Computed values

## Au3Cu5Sn8 in P2/m
PBEsol results
mean density of states in a window of roughly ±0.4 eV centred on E_F: 0.345 states/eV per atom

## rock-salt RbBr in Fm-3m, cubic, neutral Rb self-interstitial (Rb(i)), 32-atom cell, Br-rich
PBE results
remark: doubtful: it includes the strain energy of another functional's geometry
defect formation energy: 6.97 eV